monoclinic HfO2 (P21/c), Sr on Hf's site next to a vacancy of O, charge 0, on the O site with 3 Hf at 2.04 to 2.14 Å; DFT (r2SCAN) (remark: such values missed their lab check); O 1s binding energy shift relative to defect-free bulk in the initial-state approximation (single atom 2.4 Å from the defect centre): -0.31 eV; O 1s binding energy shift relative to defect-free bulk in the initial-state approximation (single atom 2.5 Å from the defect centre): -0.76 eV; initial-state O 1s core-level binding-energy shift relative to the perfect crystal (single atom 2.6 Å from the defect center, lower value of the 2 inequivalent sites at that distance): -0.47 eV; O 1s BE shift vs. defect-free bulk in the initial-state approximation (single atom 2.6 Å from the defect centre, higher-valued of 2 environments at this distance): 0.43 eV; O 1s binding energy shift relative to defect-free bulk in the initial-state approximation (single atom 2.7 Å from the defect centre): -0.40 eV; initial-state chemical shift of the oxygen 1s binding energy, referenced to the perfect host, for the atom with the 3rd highest value among 3 distinct kinds located 3.0 Å from the centre of the defect: 0.09 eV